Computed values

## [Ru(H₂PO₄)₃(H₂O)₃] species in an aqueous medium, octahedral, doublet, ligand bound by 3 phosphoryl O, protonated at phosphoryl O ×6; ligand, in any protonation state: phosphate
B3LYP-D4/C-PCM with no outer waters results
d_min(Ru–Ophosphoryl): 2.010 Å
maximum Ru–O_phosphoryl distance: 2.025 Å
r_min(Ru–O_water): 2.089 Å
greatest ruthenium–oxygen bond length to an aqua ligand: 2.101 Å